First-principles data

Within r²SCAN, SnInMg in I4mm, no. 107 is found to have an interband ε2 (0.5 eV) of 113, an interband ε2 (0.75 eV) of 82, an interband ε2 (1 eV) of 62, an interband ε2 (1.25 eV) of 50, an interband ε2 (1.5 eV) of 41 and an interband ε2 (2 eV) of 19. Within r²SCAN, AgPd5Mg3 in P63/mcm, no. 193 is found to have an interband ε2 (0.5 eV) of 67, an interband ε2 (0.75 eV) of 30, an interband ε2 (1 eV) of 23, an interband ε2 (1.25 eV) of 19, an interband ε2 (1.5 eV) of 15 and an interband ε2 (2 eV) of 13.